Calculated properties

Formula & System & Method & Remark & Result \\
\hline
polar orthorhombic (Pca21) HfO2 with Mn on 3.12% of the cation sites and compensating vacancies on 1.56% of the O sites & stress-free, one quasi-random Hf31MnO63 cell, uniform polarization reversal with oxygen crossing the cation planes, through Pbcm & r2SCAN+rVV10 & not checked against measurements & polarization switching barrier 161.0 meV per formula unit; relative energy of the reversed state (initial state = 0, dopants not redistributed) 0.0 meV per formula unit; ½ΔP on switching, c-axis component 66.5 μC/cm² \\
wurtzite Al0.67Sc0.33N with La on 4.17% of the cation sites & stress-free, one quasi-random Al30Sc16La2N48 cell, lowest unconstrained path found for polarization reversal in 48 formula units & DFT-r2SCAN & not checked against measurements & polarization switching barrier 60.1 meV per formula unit \\
Pca2₁ Hf$_{0.5}$Zr$_{0.5}$O$_2$ with 18.8% Fe on cation sites, compensated by vacancies on 4.69% of O sites & zero stress, one Hf$_{13}$Zr$_{13}$Fe$_6$O$_{61}$ SQS supercell, coherent switching path through the t-phase & DFT-PBEsol & not checked against measurements; an electronic state is unsure; the tetragonal structure is no minimum here, so the path may pass by others & polarization switching barrier 33.8 meV per formula unit; relative energy of the reversed state (initial state = 0, dopants not redistributed) 14.0 meV per formula unit; ½ΔP on switching, c-axis component 43.7 μC/cm² \\
polar orthorhombic (Pca21) ZrO2 with Ti on 6.25% of the cation sites & (111) film at -2% biaxial strain, one quasi-random Zr30Ti2O64 cell, uniform polarization reversal with the polar and spacer layers swapping roles & HSE06 on r2SCAN+rVV10 geometries & not checked against measurements & polarization switching barrier 25.5 meV per formula unit \\
Al$_{0.75}$Sc$_{0.25}$N (wurtzite), La content 12.5% of cation sites & fully relaxed, one Al$_{30}$Sc$_{12}$La$_6$N$_{48}$ SQS, uniform switching through the layered hexagonal (P6_3/mmc) structure & DFT-PBEsol & not checked against measurements & polarization switching barrier 128.4 meV per formula unit; relative energy of the reversed state (initial state = 0, dopants not redistributed) 15.4 meV per formula unit; ½ΔP on switching, c-axis component 105.4 μC/cm² \\
polar orthorhombic (Pca21) HfO2 with Ce on 18.8% of the cation sites & stress-free, one quasi-random Hf26Ce6O64 cell, uniform polarization reversal with oxygen crossing the cation planes, through Pbcm & HSE06 on r2SCAN+rVV10 geometries & not checked against measurements & polarization switching barrier 176.0 meV per formula unit \\
GaN (wurtzite), Y content 16.7% of cation sites & (0001) film, ε$_{xx}$ = ε$_{yy}$ = 0%, single SQS cell (Ga$_{40}$Y$_8$N$_{48}$), lowest unconstrained switching pathway found, 48 f.u. switched & r2SCAN+rVV10 & not checked against measurements & polarization switching barrier 95.3 meV per formula unit \\
polar orthorhombic (Pca21) HfO2 with Ca on 3.12% of the cation sites and compensating vacancies on 1.56% of the O sites & (111) film at -3% biaxial strain, one quasi-random Hf31CaO63 cell, uniform polarization reversal through the tetragonal structure & DFT (LDA) & not checked against measurements; the tetragonal structure is no minimum here, so the path may pass by others & polarization switching barrier 44.2 meV per formula unit; relative energy of the reversed state (initial state = 0, dopants not redistributed) 26.1 meV per formula unit; ½ΔP on switching, c-axis component 56.3 μC/cm² \\
wurtzite-structure AlN containing 16.7 at.% magnesium and 16.7 at.% zirconium relative to total cations & fully relaxed, one Al$_{32}$Mg$_8$Zr$_8$N$_{48}$ SQS, lowest unconstrained polarization switching pathway found for 48 f.u. & r2SCAN+rVV10 & not checked against measurements & polarization switching barrier 59.7 meV per formula unit \\
polar orthorhombic (Pca21) Hf0.5Zr0.5O2 with N on 6.25% of the anion sites and compensating vacancies on 3.12% of the O sites & stress-free, one quasi-random Hf16Zr16O58N4 cell, lowest unconstrained path found for polarization reversal in 32 formula units & DFT (LDA) & not checked against measurements & polarization switching barrier 46.8 meV per formula unit \\
La,F-codoped polar orthorhombic HfO$_2$ (Pca2₁) with La on 12.5% of cation sites and F on 6.25% of anion sites & stress-free, one SQS (Hf$_{28}$La$_4$O$_{60}$F$_4$), homogeneous switching, polar layers become spacers and spacers become polar & DFT-PBEsol & not checked against measurements; another path to the same state is lower & polarization switching barrier 89.5 meV per formula unit \\
polar orthorhombic (Pca21) Hf0.5Zr0.5O2 with Y on 6.25% of the cation sites and compensating vacancies on 1.56% of the O sites & (111) film at +2% biaxial strain, one quasi-random Hf15Zr15Y2O63 cell, uniform polarization reversal with oxygen crossing the cation planes, through Pbcm & HSE06 on r2SCAN+rVV10 geometries & not checked against measurements & polarization switching barrier 186.9 meV per formula unit \\
Pca2₁ HfO$_2$ with 12.5% Y on cation sites, compensated by vacancies on 3.12% of O sites & zero stress, one Hf$_{28}$Y$_4$O$_{62}$ SQS supercell, coherent switching path through the t-phase & DFT-PBEsol & not checked against measurements & polarization switching barrier 35.9 meV per formula unit; relative energy of the reversed state (initial state = 0, dopants not redistributed) 32.3 meV per formula unit \\
polar orthorhombic (Pca21) ZrO2 with Al on 3.12% of the cation sites, Sc on 3.12% of the cation sites and compensating vacancies on 1.56% of the O sites & stress-free, one quasi-random Zr30AlScO63 cell, uniform polarization reversal with the polar and spacer layers swapping roles & DFT (LDA) & not checked against measurements & polarization switching barrier 37.8 meV per formula unit; relative energy of the reversed state (initial state = 0, dopants not redistributed) 24.8 meV per formula unit; ½ΔP on switching, c-axis component 50.2 μC/cm² \\
polar o-ZrO$_2$ with 6.25% of the cations replaced by Ti & fully relaxed, one Zr$_{30}$Ti$_2$O$_{64}$ SQS, lowest unconstrained polarization switching pathway found for 32 f.u. & DFT (LDA) & not checked against measurements; the saddle is unconfirmed & polarization switching barrier 30.6 meV per formula unit \\
Pca2₁ Hf$_{0.5}$Zr$_{0.5}$O$_2$ with 6.25% Sc on cation sites, compensated by vacancies on 1.56% of O sites & (111) film, ε$_{xx}$ = ε$_{yy}$ = 0%, single SQS cell (Hf$_{15}$Zr$_{15}$Sc$_2$O$_{63}$), lowest unconstrained switching pathway found, 32 f.u. switched & r2SCAN+rVV10 & not checked against measurements; its saddle is one of uniform reversal & polarization switching barrier 45.0 meV per formula unit \\